Formula	Symmetry	Method	Inverse screening length [Å⁻¹]
alpha-selenium(IV) oxide	-	a fit to the RPA's screening (on r²SCAN's bands)	1.30
cristobalite-type phosphoryl nitride	I2₁2₁2₁	a fit to the RPA's screening (on r²SCAN's bands)	1.39
ordered Sc₀.₁₂₅Ga₀.₈₇₅N	Cm	a fit to the RPA's screening (on r²SCAN's bands)	1.40
RbCdAs	P4/nmm	a fit to the RPA's screening (on r²SCAN's bands)	1.14
LiAcMo₆Se₆S₂	P1̄	a fit to the RPA's screening (on r²SCAN's bands)	1.33
Nb3Ir4Al2Sb3	P-43m	a fit to the RPA's screening (on r²SCAN's bands)	1.39
HgZnSi₂As₄	I4̄	a fit to the RPA's screening (on r²SCAN's bands)	1.21
SbO(PO₄)	C2/c	a fit to the RPA's screening (on r²SCAN's bands)	1.41
RbZnAlF₆	Pnma	a fit to the RPA's screening (on r²SCAN's bands)	1.46
Bi₃SbS₆	P2₁/m	a fit to the RPA's screening (on r²SCAN's bands)	1.21
PbTe	P63/mmc	a fit to the RPA's screening (on r²SCAN's bands)	1.05
CdIn2Se4	P-42m	a fit to the RPA's screening (on r²SCAN's bands)	1.18
Ba₂CdSeO₆	Fm3̄m	a fit to the RPA's screening (on r²SCAN's bands)	1.43
CaHgF₄	P4/mmm	a fit to the RPA's screening (on r²SCAN's bands)	1.46
Be₂PN₃	Cmc2₁	a fit to the RPA's screening (on r²SCAN's bands)	1.51
NaGaO₂ (sodium metagallate)	R3̄m	a fit to the RPA's screening (on r²SCAN's bands)	1.44
Sr₄MgTe₅	R3̄m	a fit to the RPA's screening (on r²SCAN's bands)	1.16
CdZrO₃ (cadmium zirconate)	Pnma	a fit to the RPA's screening (on r²SCAN's bands)	1.43
W₃TeS₅	Cm	a fit to the RPA's screening (on r²SCAN's bands)	1.34
CsAgHfSe₂S	Pnma	a fit to the RPA's screening (on r²SCAN's bands)	1.23
Li₄Al₃Sb₂Te₂I₃	I4̄m2	a fit to the RPA's screening (on r²SCAN's bands)	1.10
Zn₁₂Sn₁₂BiAs₆P₁₇	P1	a fit to the RPA's screening (on r²SCAN's bands)	1.19
Dy₄Be₃Al₃As₉	P3̄m1	a fit to the RPA's screening (on r²SCAN's bands)	1.20
Sc₃AlO₆	R3̄	a fit to the RPA's screening (on r²SCAN's bands)	1.45